Computed values

When Cs2 P2 Pt1 (space group Cmcm) is calculated with HSE06, the calculated band gap is 1.66 eV.
When In1 Pd1 Th1 (space group P-62m) is calculated with r2SCAN+rVV10, the density is 10.91 g/cm³, the energy above competing phases is -65 meV/atom, the cohesive energy is 5.29 eV/atom and the states at Fermi level is 0.49 per eV per atom.
We ran r2SCAN+rVV10 on Hf1 Sc2 Se4 (space group P2/c) and found that its volume is 22.1 Å³ per atom.
When B2 O9 W2 (space group Pc) is calculated with r²SCAN, the magnetic moment is 0.00 μB per atom.
In experiments on Nb2O5 (amorphous), the static permittivity is 41.4 (ac value). When Nb2O5 (space group Cm) is calculated with PBEsol, the static dielectric constant is 50.4.
We ran r2SCAN+rVV10 on Ba1 Bi2 Pb2 (space group R-3m) and found that its calculated band gap is 0.00 eV.
When ordered Sn0.5Ge0.5S (space group Pmn2_1) is calculated with r2SCAN+rVV10, the electron effective mass is 0.40 electron masses.
We ran r²SCAN on ordered Sr0.5Ca0.5ZrO3 (space group P2_1/m) and found that its formation energy is -3.58 eV per atom.